Computed values

We ran rev-vdW-DF2//r2SCAN+rVV10 on the etch step (*O)2SiF2 + HCl(g) → (*O)SiClF2 + *OH (HCl breaking the Si-O back bond) on amorphous SiO2 slab with an areal density of 4.1 OH per nm² (Si site with initial d(Si–F) = 1.58, 1.58 Å and d(Si–O) = 1.59, 1.61 Å, 1.45 nm² supercell) (remark: r2SCAN+rVV10 missed its lab check on barriers; one patch of a glass that a learned potential made; one site of one small amorphous model; the reference surface relaxed to a lower form; the surface is metastable, as it has a lower form) and found that its activation energy from the adsorbed state is 1.33 eV, its transition-state energy relative to the separated reactants is 1.01 eV and its activation energy of the reverse reaction is 0.73 eV.
When the etch step (*Si)2(*SiCl)SiCl + HF(g) → (*Si)2SiClF + *SiHCl (HF breaking the Si-Si dimer bond) on (2×1)-reconstructed Si(100) surface with each dimer atom capped by a single Cl (supercell cross-section 1.18 nm²) is calculated with rev-vdW-DF2//r2SCAN+rVV10 (remark: r2SCAN+rVV10 missed its lab check on barriers), the activation energy from the adsorbed state is 1.57 eV, the transition-state energy relative to the separated reactants is 1.43 eV and the reverse barrier height is 1.90 eV.